Computed values

bare Cu(111) surface, ordered monolayer of the carboxylic acid C13H10O2 (R-COOH → RCOO* + ½ H2, R = biphenyl-4-yl), packing density 4.55 molecules/nm², 2 per supercell / BEEF-vdW on rev-vdW-DF2 geometries (remark: this kind of calculation missed its lab check; such changes were mostly too negative) / work function change upon coating -1.24 eV
bare (0001) surface of α-Al2O3, ordered monolayer of the thiol C11H25NS (R-SH → RS* + H*, R = 11-aminoundecyl, H* on a surface anion), packing density 2.56 molecules/nm², 1 per supercell / rev-vdW-DF2 (remark: this kind of calculation missed its lab check; such changes were mostly too negative) / ΔΦ (vacuum level shift, no band bending) -0.22 eV
adsorbate-free monoclinic HfO2(-111) surface, ordered monolayer of the carboxylic acid C3H6O2 (R-COOH → RCOO* + H*, R = ethyl, H* on a surface anion), packing density 2.29 molecules/nm², 1 per supercell / optB88-vdW on rev-vdW-DF2 geometries (remark: this kind of calculation missed its lab check; such changes were mostly too negative) / ΔΦ (vacuum level shift, no band bending) -1.42 eV
bare anatase TiO2(101), ordered monolayer of the carboxylic acid C13H26O2 (R-COOH → RCOO* + H*, R = dodecyl, H* on a surface anion), 2.58 molecules per nm², 1 per cell / rev-vdW-DF2 (remark: this kind of calculation missed its lab check; such changes were mostly too negative) / ΔΦ (vacuum level shift, no band bending) -1.13 eV
bare Mo(110) surface, ordered monolayer of the thiol C12H23F3S (R-SH → RS* + ½ H2, R = 12,12,12-trifluorododecyl), packing density 4.09 molecules/nm², 2 per supercell / optB88-vdW on rev-vdW-DF2 geometries (remark: this kind of calculation missed its lab check; such changes were mostly too negative; noisy by about 0.05 eV) / work function change upon coating -0.58 eV
bare W(110) surface, ordered monolayer of the alcohol C12H26O (R-OH → RO* + ½ H2, R = dodecyl), packing density 4.04 molecules/nm², 2 per supercell / optB88-vdW on rev-vdW-DF2 geometries (remark: this kind of calculation missed its lab check; such changes were mostly too negative; noisy by about 0.05 eV) / work function change upon coating -2.28 eV
bare Ru(0001) surface, ordered monolayer of the phosphonic acid C8H19O3P (R-PO(OH)2 → RPO3* + H2, R = octyl), packing density 3.97 molecules/nm², 1 per supercell / optB88-vdW on rev-vdW-DF2 geometries (remark: this kind of calculation missed its lab check; such changes were mostly too negative; noisy by about 0.05 eV) / work function change upon coating -1.12 eV
SiO2(101) (α-cristobalite, 4.9 single Si-OH/nm²), ordered monolayer of the aminosilane C10H12F5NSi (O-H* + R-SiMe2(NMe2) → O-SiMe2R* + HNMe2, R = pentafluorophenyl), packing density 2.45 molecules/nm², 2 per supercell / BEEF-vdW on rev-vdW-DF2 geometries (remark: this kind of calculation missed its lab check; such changes were mostly too negative) / ΔΦ (vacuum level shift, no band bending) 0.22 eV
adsorbate-free monoclinic WO3(001) surface, ordered monolayer of the carboxylic acid C12H24O2 (R-COOH → RCOO* + H*, R = undecyl, H* on a surface anion), packing density 1.84 molecules/nm², 1 per supercell / BEEF-vdW on rev-vdW-DF2 geometries (remark: this kind of calculation missed its lab check; such changes were mostly too negative; protons moved, so the layer isn't quite the equation's product) / ΔΦ (vacuum level shift, no band bending) -1.28 eV